First-principles data

We ran DFT-HSE06 on sekaninaite (Fe2Al4Si5O18) and found that its size of the largest magnetic moment inside any iron atomic sphere is 3.53 μ_B. When CoNi2 (space group I41/amd) is calculated with DFT-r2SCAN, the width of the photon-energy range with hyperbolic dispersion is 0.00 eV and the interband ε2 averaged over 800–2500 nm is 42.